With MS2, we obtain for hexagonal Ta$_{4}$AlC$_{3}$ in P6$_{3}$/mmc a lattice parameter a of 3.112 Å and a unit-cell edge length c of 24.079 Å. Measurements on it find a = 3.1, c = 24.1 Å (α).
With OFR2, we obtain for tetragonal calcium dicarbide (CaC$_{2}$) in I4/mmm a lattice parameter a of 3.821 Å and a unit-cell edge length c of 6.346 Å. Experimentally, it has a = 3.878, c = 6.383 Å (tetragonal).